DFT results

We ran r2SCAN+rVV10 on C10H14Cl2F5N3Ti [C2/c, No. 15] and found that its electrons per atom (filled shells, C 2p) is 2.6, its band centre from the valence band top (filled shells, C 2p) is -5.96 eV, its electrons per atom (filled shells, Cl 3p) is 5.5, its band centre from the valence band top (filled shells, Cl 3p) is -2.72 eV, its electrons per atom (filled shells, F 2p) is 5.1 and its band centre from the valence band top (filled shells, F 2p) is -6.95 eV.
We ran r2SCAN on Ga4PdBa2Ge3 [P-4m2, No. 115] and found that its electrons per atom (filled shells, Ba 5p) is 5.9, its band centre from the Fermi level (filled shells, Ba 5p) is -13.87 eV, its electrons per atom (filled shells, Pd 4d) is 9.4, its band centre from the Fermi level (filled shells, Pd 4d) is -2.97 eV, its electrons per atom (filled shells, Ga 4s) is 1.3 and its band centre from the Fermi level (filled shells, Ga 4s) is -6.34 eV.
We ran r2SCAN on Zn2CuTi [F-43m, No. 216] and found that its electrons per atom (filled shells, Ti 3d) is 3.4, its band centre from the Fermi level (filled shells, Ti 3d) is -2.06 eV, its electrons per atom (filled shells, Cu 3d) is 9.7, its band centre from the Fermi level (filled shells, Cu 3d) is -3.76 eV, its electrons per atom (filled shells, Zn 3d) is 9.9 and its band centre from the Fermi level (filled shells, Zn 3d) is -7.87 eV.
We ran r2SCAN+rVV10 on BaTeSe2 [P2/m, No. 10] and found that its electrons per atom (filled shells, Se 4p) is 4.8 and its band centre from the valence band top (filled shells, Se 4p) is -2.68 eV.
We ran r2SCAN on SnCuIr2 [Fm-3m, No. 225] and found that its electrons per atom (filled shells, Sn 5p) is 2.7 and its band centre from the Fermi level (filled shells, Sn 5p) is -4.97 eV.
When Sr2CaAu4Al3 [P-4m2] is calculated with r2SCAN, the electrons per atom (filled shells, Au 5d) is 9.7, the band centre from the Fermi level (filled shells, Au 5d) is -5.15 eV, the electrons per atom (filled shells, Al 3p) is 2.7 and the band centre from the Fermi level (filled shells, Al 3p) is -2.65 eV.
When Ga2Pd8B [C2/m, No. 12] is calculated with r2SCAN, the electrons per atom (filled shells, B 2p) is 2.2 and the band centre from the Fermi level (filled shells, B 2p) is -4.45 eV.
When Cu3Pd4Fe [C2/m, No. 12] is calculated with r2SCAN, the electrons per atom (filled shells, Fe 3d) is 6.4, the band centre from the Fermi level (filled shells, Fe 3d) is -3.74 eV, the electrons per atom (filled shells, Pd 4d) is 9.4, the band centre from the Fermi level (filled shells, Pd 4d) is -3.05 eV, the electrons per atom (filled shells, Cu 3d) is 9.8 and the band centre from the Fermi level (filled shells, Cu 3d) is -2.48 eV.
When C14H18N4O2 [P-1, No. 2] is calculated with r2SCAN+rVV10, the electrons per atom (filled shells, C 2p) is 2.8, the band centre from the valence band top (filled shells, C 2p) is -4.93 eV, the electrons per atom (filled shells, H 1s) is 0.6, the band centre from the valence band top (filled shells, H 1s) is -6.16 eV, the electrons per atom (filled shells, O 2p) is 5.1 and the band centre from the valence band top (filled shells, O 2p) is -3.58 eV.
When MnNi14Sb [P4/mmm] is calculated with r2SCAN, the electrons per atom (filled shells, Mn 3d) is 5.6, the band centre from the Fermi level (filled shells, Mn 3d) is -2.81 eV, the electrons per atom (filled shells, Ni 3d) is 8.8, the band centre from the Fermi level (filled shells, Ni 3d) is -2.26 eV, the electrons per atom (filled shells, Sb 5s) is 1.6 and the band centre from the Fermi level (filled shells, Sb 5s) is -11.33 eV.
We ran r2SCAN on La2AgAu3Ge4 [P-4m2] and found that its electrons per atom (filled shells, La 5d) is 2.1, its band centre from the Fermi level (filled shells, La 5d) is -2.69 eV, its electrons per atom (filled shells, La 4f) is 0.2, its band centre from the Fermi level (filled shells, La 4f) is -1.84 eV, its electrons per atom (filled shells, Ag 4d) is 9.7 and its band centre from the Fermi level (filled shells, Ag 4d) is -5.23 eV.
We ran r2SCAN+rVV10 on Ir2RuLa6Cl3 [C2/m, No. 12] and found that its electrons per atom (filled shells, La 5d) is 2.0, its band centre from the Fermi level (filled shells, La 5d) is -2.27 eV, its electrons per atom (filled shells, La 4f) is 0.2, its band centre from the Fermi level (filled shells, La 4f) is -2.19 eV, its electrons per atom (filled shells, Ru 4d) is 7.4 and its band centre from the Fermi level (filled shells, Ru 4d) is -1.80 eV.
We ran r2SCAN+rVV10 on C8H12CuN6O4 [P-1, No. 2] and found that its electrons per atom (filled shells, Cu 3d) is 9.3, its band centre from the valence band top (filled shells, Cu 3d) is -2.29 eV, its electrons per atom (filled shells, C 2p) is 2.8, its band centre from the valence band top (filled shells, C 2p) is -5.90 eV, its electrons per atom (filled shells, O 2p) is 4.5 and its band centre from the valence band top (filled shells, O 2p) is -4.73 eV.
When Au6HfMg [C2/m, No. 12] is calculated with r2SCAN, the electrons per atom (filled shells, Hf 5d) is 3.2, the band centre from the Fermi level (filled shells, Hf 5d) is -3.38 eV, the electrons per atom (filled shells, Au 5d) is 9.7 and the band centre from the Fermi level (filled shells, Au 5d) is -4.96 eV.
When Mg2GaCrN4 [Pmn21] is calculated with r2SCAN, the electrons per atom (filled shells, N 2p) is 4.4 and the band centre from the valence band top (filled shells, N 2p) is -3.65 eV.
When Cd2LiNaCl6 [R3, No. 146] is calculated with r2SCAN, the electrons per atom (filled shells, Cd 4d) is 10, the band centre from the valence band top (filled shells, Cd 4d) is -6.37 eV, the electrons per atom (filled shells, Cl 3p) is 5.7 and the band centre from the valence band top (filled shells, Cl 3p) is -1.13 eV.